{"formula": "oxygen vacancy close to the Ge(001)–GeO2 interface in structural model 2", "case": "1.5 Å into the Ge from interface 1, total charge 0, reaction: Ge-Ge + H2 → Ge-H + H-Ge", "xc": "r2SCAN+rVV10", "remark": "one path at one site in one model; not checked against measurements", "energy change from the isolated neutral site and gaseous H2 to the initial state [eV]": -0.08, "saddle-point energy relative to the neutral site and H2 at infinite separation [eV]": 2.37}